Computed values

Formula; Case; Method; Remark; IR intensity per cell from the dynamic dipole normal to the surface [km/mol]
amorphous SiO2 with 4.1 Si-CH3 per nm²; "band of the antisymmetric Si-C stretch of CH3 bonded to Si (mixed with the rock of CH3 bonded to Si; motion of the slab's own bonds; one mode per cell), cell area 1.5 nm²"; rev-vdW-DF2; "not checked against measurements; one small patch, and a learned potential made the glass"; 10